Computed values

| Formula | Space group | System | Theory | Remark | Formation energy [eV] |
|---|---|---|---|---|---|
| hafnium zirconium titanium nitride Hf3ZrTi2N6 | P-1, No. 2 | neutral nitrogen-site vacancy (next to 3 Hf, 1 Ti and 2 Zr), 24-atom simulation cell, with respect to the elemental phases | r2SCAN meta-GGA | doubtful | 3.43 |
| Cd4Hg2STe5 | P3m1 | neutral Hg-on-Te antisite (site 4 of 5), 36-atom cell, from the pure elements | GGA-PBEsol | doubtful: it includes the strain energy of another functional's geometry | 2.35 |
| CdZn5 intermetallic | P-6m2, No. 187 | neutral zinc-site vacancy (site 3 of 3), cadmium-rich, 24 atoms/cell | r2SCAN meta-GGA | - | 0.22 |
| W3MoSi8 | P2/m | neutral W vacancy (site 1 of 2), 24-atom cell, from the pure elements | r2SCAN meta-GGA | - | 3.50 |
| famatinite (Cu3SbS4) | - | neutral copper-site vacancy (site 1 of 2), 32-atom simulation cell, with respect to the elemental phases | rev-vdW-DF2 | doubtful: it includes the strain energy of another functional's geometry | 0.59 |
| ordered MgTe0.25Se0.75 | R3m, No. 160 | neutral selenium-site vacancy (site 1 of 3), -3% biaxial epitaxial strain on (0001) (ordered-phase indexing), 32-atom simulation cell, elemental phases as reference | GGA-PBE | - | 3.97 |
| lead antimonide Pb5Sb | R32, No. 155 | neutral lead-site vacancy (next to 10 Pb and 2 Sb), lead-rich, 24 atoms/cell | SCAN | doubtful: it includes the strain energy of another functional's geometry | 0.18 |
| ordered Si0.5Ge0.5 | C2/c, No. 15 | neutral germanium-site vacancy, germanium-rich, 32 atoms/cell | MACE-MPA-0 (machine-learned potential) | - | 1.50 |
| niobium tungsten molybdenum sulfide NbWMo2S8 | P1, No. 1 | neutral niobium-on-molybdenum antisite (site 1 of 2), 24-atom simulation cell, with respect to the elemental phases | PET-OMAD-S (machine-learned potential) | doubtful: it includes the strain energy of another functional's geometry | -0.23 |
| ordered HgS0.5Se0.5 | P3m1, No. 156 | neutral sulfur self-interstitial, 36-atom simulation cell, with respect to the elemental phases | GGA-PBE | - | 1.01 |
| H2MnO2 | - | neutral oxygen-site vacancy in a sheet, 35-atom simulation cell, with respect to the elemental phases | r2SCAN+rVV10 | not the ground state; doubtful: it includes the strain energy of another functional's geometry | 3.74 |
| 2H-aluminium phosphide | - | neutral aluminum-site vacancy, aluminum-rich, 36 atoms/cell | GGA-PBEsol | - | 5.03 |